We ran PBEsol on a nanosheet of AlBP2 and found that its IP is 5.31 eV.